DFT results

ωB97X-D3(BJ) predicts that the homogeneous gas reaction BCl3 + SiHCl → BCl2SiHCl2 (bond insertion) has a Hirshfeld charge on the B in the product of 0.06 e and a Hirshfeld charge on the Si in the product of 0.27 e.